{"compound": "amorphous InGaZnO4", "system": "O atom (bonded to 2 In, 1 Ga and 1 Zn; to 2 In and 1 Zn without the defect; 3.42 Å from the defect) at interstitial H (charge -1; as a hydroxyl; nearest metals Ga at 2.5 Å, Zn at 2.7 Å, In at 3.0 Å, In at 3.2 Å and Zn at 3.6 Å)", "method": "DFT (r2SCAN)", "remark": "such values missed their lab check; a learned potential made the glass; metals trap two of the electrons, and in HSE06 such forms are almost never as stable as charge +1; includes a lasting rearrangement of the glass", "¹⁷O NMR quadrupolar coupling parameter C_Q [MHz]": 1.98, "η_Q": 0.77}